DFT results

Q: What does DFT-PBEsol give for BeAg2SiSe4 in I-4?
A: The volume per atom is 22 Å3/atom.